Computed values

At the PBEsol level, Tl2HSeBr in P21/m, #11 (-1.2% biaxial strain in the (001) plane) shows a theoretical direct gap E_g,dir of 1.427 eV.

According to MACE-MPA-0 (machine-learned potential), Ba3TiZr2O9 in P-3m1, #164 has a c44 of 88.55 GPa, a Poisson's ratio (Voigt–Reuss–Hill average) of 0.261, a longitudinal wave speed c_L in a polycrystal of 6.717 km/s, a polycrystalline transverse sound velocity of 3.822 km/s and a θ_D from the mean sound velocity of 517.4 K.

At the PBEsol level, Pd2AgZn in P4/mmm, #123 shows a room-temperature resistivity of 3 micro-ohm cm.

According to HSE06+D3, HgPSeS2 in C2/m has a theoretical direct gap E_g,dir of 1.809 eV.

At the PBEsol level, HfPt2O6 in P-31m, #162 (remark: doubtful) shows a conduction-band effective mass of 0.79 m_0.

At the r2SCAN level, Lu2SbTe in R3m (on the lattice of Y2SbTe) shows a D(E) averaged from about 0.2 eV below to about 0.2 eV above E_F of 0.577 states/eV per atom, a mean Fermi velocity ⟨v_F⟩ of 3.623 10⁵ m/s, a polarization-averaged intraband plasma energy of 2.793 eV, a ħω_p,ab of 3.303 eV, a free-carrier plasma energy in the c direction of 1.259 eV and a bulk resistivity × MFP, directional mean of 25.43 10⁻¹⁶ Ω m².

At the r2SCAN level, Hf3C2O in P-3m1, #164 shows a formation energy of -1.7 eV/atom.

At the HSE06 level, WCo in Pmma, #51 shows a D(E) averaged from about 0.2 eV below to about 0.2 eV above E_F of 0.627 states/eV per atom and a mean Fermi velocity ⟨v_F⟩ of 5.095 10⁵ m/s.

At the r2SCAN+rVV10 level, ReSeS in P2/m, #10 shows a cell volume per atom of 20 Å³/atom.

According to r2SCAN+rVV10, Au2HgGeS2Se2 in C2, #5 has a cell volume per atom of 24 Å³/atom.

At the PBEsol level, SnPbGe3Si3 in Pm (-2% biaxial strain in the (001) plane) shows a D(E) averaged from about 0.2 eV below to about 0.2 eV above E_F of 0.108 states/eV per atom, an E(ε) − E(0) of 7.546 meV atom⁻¹ and a mean biaxial stress (tension positive) of -2.392 GPa.

According to LDA, CaHg2Sb2 in P-3m1, #164 has a D(E) averaged from about 0.2 eV below to about 0.2 eV above E_F of 0.134 states/eV per atom, a c11 of 76.82 GPa, a c12 of 49.06 GPa, a c13 of 30.54 GPa, a c33 of 68.13 GPa and a c44 of -7.25 GPa.